Computed values

With ωB97M-V/SMD//B3LYP-D4, we obtain for the first transition state in the aqueous cleavage of the In-O bond of In(OH)2(H2O)-OGa(OH)2(H2O) (a cluster model of an oxide of In, Ga, Zn or Sn, such as IGZO or ITO) by HCl (3 further explicit waters, etchant at 1 mol/L, its parts already together, a path on which the metal first binds the new group; at this point: In-Cl forms) a Wiberg index of the developing In···Cl bond of 0.27.
With HSE06, we obtain for Ge on Al's site next to Hf on Al's site in α-Al2O3 [R-3c] (charge -1, spin 1/2, about C3 symmetry, nucleus: Al with 6 O at 1.85 to 1.98 Å, 4.73 Å from the atom with the most spin, mean of 3 alike) (remark: the isotropic part lacks core polarization) an isotropic hyperfine parameter a for ²⁷Al of 5.02 MHz and a b(²⁷Al) = (A_∥ − A_iso)/2 of 0.36 MHz.
With a mean-field microkinetic model on optB88-vdW//rev-vdW-DF2 (worse than guessing on published processes), we obtain for three-step thermal ALD of CoAl on Al/Co-terminated CoAl(110) (Co(tmeda)Cl2 pulse, then AlI3, then H2) (doses: 10 Pa for 2 s then 100 Pa for 10 s then 100 Pa for 10 s, with 5 s purges, tmeda: tetramethylethylenediamine) (remark: this model missed its lab check; the model has no sink for the precursor's carbon, so any that stays limits growth; self-limited growth, off the film's composition) a net Al GPC at 200 °C of 0.00 atoms/nm², a net Co GPC at 200 °C of 0.78 atoms/nm², a net Al GPC at 300 °C of 0.021 atoms/nm², a net Co GPC at 300 °C of 2.5 atoms/nm², a net Al GPC at 400 °C of 0.87 atoms/nm² and a net Co GPC at 400 °C of 2.9 atoms/nm².
Calculations on the reaction Si-H + H2S → Si-SH + H2 of one molecule with one Si-H bond in hydrogenated amorphous silicon (a-Si:H) containing 10% hydrogen (H12Si108 supercell) (single bond picked as typical, 1.49 Å, attacked Si with H/Si neighbour counts 1/3, leaving H with 1 Si neighbours) with rev-vdW-DF2 on r²SCAN+rVV10 geometries (remark: the same calculation in r2SCAN+rVV10 missed its lab check on reaction energies; a learned potential made the glass; some cells of the glass have a lower form) yield a ΔE_r (free gas + empty glass → reacted glass + free gaseous byproduct, < 0 if favorable) of 0.23 eV.
Calculations on the reaction O-H* + O-Nb(OEt)4* → (O)2Nb(OEt)3* + EtOH (later ligand exchange; following O-H* + Nb(OEt)5 → O-Nb(OEt)4* + EtOH; the grafted Nb is bonded to one O and one OH of the surface) on amorphous SiO2 with 4.1 OH per nm² (1.45 nm² cell) with HSE06-D3(BJ)//r²SCAN+rVV10 with a ωB97M-V cluster correction (remark: not checked against measurements; one patch of a glass that a learned potential made) yield an energy of reaction including desorption of the gaseous product of 0.81 eV, a surface reaction energy before desorption of the gaseous product of -0.61 eV and an energy of desorption of the volatile reaction product of 1.42 eV.
Calculations on an O atom (neighbours In at 2.11 Å (which has 5 O), In at 2.18 Å (5 O), In at 2.27 Å (6 O), In at 2.27 Å (6 O); 2.71 Å from the defect) at an O vacancy (charge 0; the missing O was bonded to 4 In; nearest metals In at 2.0 Å, In at 2.1 Å, In at 2.3 Å, In at 2.8 Å and In at 3.4 Å) in amorphous-phase In2O3 with LAK ΔSCF on r²SCAN geometries (remark: not checked against measurements; a learned potential made the glass; the structure isn't a minimum in HSE06; it may ionize in a larger cell) yield an O 1s core-level binding energy shift relative to the O average in the defect-free film of 0.27 eV.
With RPBE ΔSCF on r²SCAN+rVV10 geometries, we obtain for a C atom (in C11H10Co2O5; bonded to O and Co) of the adsorbed product of the step CCTBA → CO* + C11H10Co2O5* (CCTBA dissociates at its Co-C bond) on bare Cu(111) slab (surface concentration Γ = 1.14 nm⁻²) (remark: not checked against measurements; the product may have lower forms) a core-level C 1s binding-energy shift (relative to C bonded to O and Co in gaseous CCTBA, a mean over 6 such atoms, after adding the adsorbate-free surface's work function) of -1.93 eV.
With ωB97M(2) with measured sublimation enthalpies and rev-vdW-DF2's formation energy of the solid, we obtain for the reaction Co(acac)3(g) + 1/3 Si3H8(g) → CoSi(s) + 9/2 C2H4(g) + 6 CO(g) + 17/6 H2(g) (acac: acetylacetonate) (remark: the same calculation in ωB97M-V missed its lab check) a ΔH_rxn(298 K) of 6.92 eV.
With RPBE//rev-vdW-DF2, we obtain for the reaction MoOF4* → MoOF3* + F* on Mo(110) precovered with 3.6 C2H5 per nm² (1.12 nm² cell) (remark: the barrier may be too high, as the path starts above the reactants' lowest state) an apparent activation energy relative to the gas-phase reactant of -0.97 eV and a ΔE_TS relative to the clean surface (gas-phase reference for both) of 0.67 eV.
With HSE06 on r²SCAN geometries, we obtain for an O atom (bonded to 2 Ga and 2 Zn; 2.64 Å from the defect) at interstitial H (charge -1; as H on metal; nearest metals Zn at 1.6 Å, Ga at 1.9 Å, Ga at 2.7 Å, Zn at 2.7 Å and Zn at 3.6 Å) in non-crystalline In–Ga–Zn oxide with [In]:[Ga]:[Zn] = 1:3:2 (remark: such values missed their lab check; a learned potential made the glass; usually not the lowest form at this charge) a NQCC C_Q for ¹⁷O of 3.05 MHz.
With r²SCAN, we obtain for Al1 Ni1 [Pm-3m, No. 221] (under [210] uniaxial tensile stress) (remark: past the first instability in r2SCAN) a transverse strain ε_⊥ orthogonal to [001] and the load under an applied tensile strain of 45% of -10.9 %.
With HSE06//r²SCAN+rVV10, we obtain for the removal of one surface atom as CuCl(g) on initially bare Cu2O(111), after adsorbing 7.3 HCl per nm² (1.24 nm² cell) (remark: not checked against measurements; a rebuilt layer, which a real surface needn't reach; an upper bound) a lowest removal energy found among the sites, with any ligands supplied by the surface of 2.31 eV.